Simulation summary

When Rh deposited on Ga₂AsSb(001) is calculated with r2SCAN with HSE06 band edges (remark: this method failed a lab check: a barrier's change between two contacts on one III–V crystal; this method failed a lab check: a barrier's change between two nitrides or other such compounds on Si or Ge), the electron barrier is 0.20 eV and the hole barrier is 0.21 eV.
We ran r2SCAN+rVV10 with HSE06 band edges on the TiSi₂(021) [Cmcm]/orthorhombic MoO₃(100) interface (remark: this method failed a lab check: a barrier's change between two metals on one substrate) and found that its electron barrier is 0.16 eV and its hole barrier is 3.05 eV.